DFT (r2SCAN) gives Li₅NI₂ (#71) a C11 of 64.4 GPa, a C12 of 17.0 GPa, a C13 of 7.5 GPa, a C22 of 40.6 GPa, a C23 of 13.8 GPa and a C33 of 41.9 GPa.
DFT (r2SCAN) predicts that Li2TiS3 (C2/m) has a C46 of 0.5 GPa.
DFT (r2SCAN) gives Mg6In5Al (Immm) a C11 of 85.5 GPa, a C12 of 32.2 GPa, a C13 of 28.7 GPa, a C22 of 88.5 GPa, a C23 of 32.2 GPa and a C33 of 83.1 GPa.
r2SCAN+rVV10 gives C₁₀H₁₅LiO₂S (#2) a C11 of 19.0 GPa, a C12 of 6.6 GPa, a C13 of 11.4 GPa, a C22 of 20.6 GPa, a C23 of 6.2 GPa and a C33 of 12.8 GPa.
DFT (r2SCAN) gives Ti₅Ta₂Nb₂ (#2) a C11 of 205 GPa, a C12 of 119 GPa, a C13 of 113 GPa, a C22 of 179 GPa, a C23 of 100 GPa and a C33 of 182 GPa.
DFT (r2SCAN) predicts that Ti₆MnAs₂ (#189) has a C11 of 249 GPa, a C12 of 102 GPa, a C13 of 86.4 GPa, a C33 of 161 GPa and a C44 of 95.2 GPa.
DFT (r2SCAN) gives GdCoGa₂ (#65) a C44 of 41.3 GPa, a C55 of 42.5 GPa and a C66 of 60.9 GPa.
DFT (r2SCAN) predicts that SrAgVO4 (P21/m) (remark: elastically unstable) has a C44 of -7.2 GPa, a C55 of 26.9 GPa, a C66 of 8.3 GPa, a C15 of -20.7 GPa, a C25 of -10.9 GPa and a C35 of 12.4 GPa.
DFT (r2SCAN) gives Li₈La₇Ge₁₀ (#65) a C11 of 96.4 GPa, a C12 of 22.8 GPa, a C13 of 42.5 GPa, a C22 of 135 GPa, a C23 of 29.0 GPa and a C33 of 124 GPa.
DFT (r2SCAN) predicts that Pd₈Si₂P (#12) has a C46 of 21.0 GPa.
DFT (r2SCAN) predicts that V₆InSn (#200) has a C11 of 223 GPa, a C12 of 58.5 GPa and a C44 of 53.4 GPa.
DFT (r2SCAN) predicts that PrAl₂Si₂ (#164) has a C11 of 134 GPa, a C12 of 42.5 GPa, a C13 of 56.9 GPa, a C33 of 137 GPa, a C44 of 53.5 GPa and a C14 of 18.2 GPa.
DFT (r2SCAN) predicts that Ti5TaIn2 (I4/mmm) has a C11 of 194 GPa, a C12 of 41.7 GPa, a C13 of 95.6 GPa, a C33 of 159 GPa, a C44 of 83.1 GPa and a C66 of 27.3 GPa.
r2SCAN+rVV10 gives Pd(BF4)2 (C2/m) a C46 of -6.5 GPa.
DFT (r2SCAN) predicts that TlCuTc₂O₈ (#12) has a C44 of 15.1 GPa, a C55 of 12.3 GPa, a C66 of 14.3 GPa, a C15 of -9.4 GPa, a C25 of -2.7 GPa and a C35 of -4.1 GPa.
DFT (r2SCAN) predicts that MoRu₂B₄ (#71) has a C11 of 501 GPa, a C12 of 222 GPa, a C13 of 216 GPa, a C22 of 548 GPa, a C23 of 243 GPa and a C33 of 544 GPa.